DFT results

- hexagonal K6 Mg1 O4(11-20) slab in P6_3mc, K-terminated, with KO beneath, from the bulk band edges: HSE06 hybrid DFT (remark: The ionisation energy lies outside the usual range, so it may be wrong) electron affinity χ -0.91 eV
- monoclinic Cu1 In1 S1 Te1(0 1 0) slab in Cc, Cu-terminated, with S beneath, from the bulk band edges: r2SCAN+rVV10 electron affinity χ 4.65 eV
- monoclinic strontium metaphosphate(0 1 1) slab in P2_1/c, terminated by a half layer of O, with O, PO, a half layer of O and O beneath, from the bulk band edges: HSE06 hybrid DFT electron affinity χ 3.16 eV
- tetragonal Al1 In1 Sb2(0 0 1) slab in P-4m2, terminated by a half layer of In, with Sb beneath, from the bulk band edges: HSE06 hybrid DFT electron affinity χ 3.40 eV
- Mg2SnGeN4 in Pmn21, (110) surface, ending in SnN over Mg, from the bulk band edges: HSE06 hybrid DFT electron affinity χ 2.65 eV
- orthorhombic Cd1 O10 Pb6 Te1(0 0 1) slab in C222_1, Pb-terminated, with a half layer of O and O beneath, from the bulk band edges: r2SCAN meta-GGA electron affinity χ 2.89 eV
- triclinic copper metavanadate(1 0 1) slab in P-1, O-terminated, with 2 O beneath, from the bulk band edges: HSE06 hybrid DFT electron affinity χ 5.20 eV
- orthorhombic tin monosulfide(0 0 1) slab in Cmcm, SnS-terminated, with SnS beneath, from the bulk band edges: HSE06 hybrid DFT electron affinity χ 3.86 eV; vs experiment: SnS (Pnma): electron affinity 3.65 eV (single crystal, 300 K, XPS and IPES)
- monoclinic Mn1 O7 P2(0 1 0) slab in P2_1/c, O-terminated, with O beneath, from the bulk band edges: HSE06 hybrid DFT electron affinity χ 6.14 eV
- cubic S1 Se7 Zn8(1 0 0) slab in F-43m, terminated by a half layer of Zn, with Se3S beneath, from the bulk band edges: r2SCAN meta-GGA electron affinity χ 3.72 eV
- tetragonal Ba1 F4 Pd1(1 1 2) slab in I4/mcm, F-terminated, with 2 F beneath, from the bulk band edges: HSE06 hybrid DFT electron affinity χ 3.29 eV
- orthorhombic lanthanum scandate(0 0 1) slab, terminated by 2 O, with O beneath, from the bulk band edges: HSE06 hybrid DFT electron affinity χ 0.67 eV
- Bi4Ge3O12 in I-43d, (100) surface, ending in half a plane of Ge over 2 O, from the bulk band edges: HSE06 hybrid DFT electron affinity χ 2.09 eV
- orthorhombic barium metaniobate(1 1 0) slab in C222_1, terminated by 2 O, with Ba beneath, from the bulk band edges: HSE06 hybrid DFT electron affinity χ 2.75 eV
- BaVO3Cl in Pnma, (101) surface, ending in Cl over Ba, from the bulk band edges: HSE06 hybrid DFT electron affinity χ 4.10 eV
- monoclinic Ir1 Li1 O6 Sr3(1 1 0) slab in C2/c, O-terminated, with LiSr beneath, from the bulk band edges: r2SCAN meta-GGA electron affinity χ 3.44 eV
- monoclinic Hf1 O6 Pt1 Sr2(1 0 -1) slab in P2_1/c, terminated by 2 O, with O beneath, from the bulk band edges: HSE06 hybrid DFT electron affinity χ 2.68 eV
- tetragonal Ca3 Mg1 Te4(0 0 1) slab in P4/mmm, CaTe-terminated, with MgTe beneath, from the bulk band edges: HSE06 hybrid DFT electron affinity χ 2.38 eV
- Rb2MnTe2 in Ibam, (010) surface, ending in Rb over Te, from the bulk band edges: r2SCAN+rVV10 electron affinity χ 1.03 eV
- orthorhombic Bi1 Cu1 F2 S1(0 0 1) slab in Cmcm, terminated by a half layer of Cu, with F beneath, from the bulk band edges: r2SCAN meta-GGA electron affinity χ 4.61 eV
- monoclinic strontium peroxide(1 0 -1) slab in C2/c, O-terminated, with Sr beneath, from the bulk band edges: HSE06 hybrid DFT electron affinity χ 0.56 eV
- monoclinic RbMnF4·H2O(1 1 -1) slab in C2/c, H-terminated, with Rb beneath, from the bulk band edges: HSE06 hybrid DFT electron affinity χ 2.75 eV
- CsHg5Cl11 in C2/m, (110) surface, ending in Cl (out of HgCl) over Hg, from the bulk band edges: r2SCAN+rVV10 electron affinity χ 4.73 eV
- monoclinic As2 Ba1 O6(0 2 1) slab in C2/c, terminated by 3 O, with O beneath, from the bulk band edges: HSE06 hybrid DFT electron affinity χ 3.38 eV